formula  case  method  result
transition state for the gas-phase silylation reaction WOF4 + SiHCl3 → WO(SiCl3)F3 + HF  singlet path  ωB97X-V  r_H–F (forming bond) 1.20 Å; Mayer's bond order for the nascent hydrogen-fluorine bond 0.37
surface reaction HCN_ads → CN_ads + H_ads on single-crystal Rh(100)  -  rev-vdW-DF2  C-H bond length in the transition state (breaking bond) 1.50 Å; imaginary frequency of the transition state (magnitude, rigid slab) 765 1/cm; q_Bader(ads) at the TS -0.60 e; ΔE_ZPE‡ for the forward reaction -0.13 eV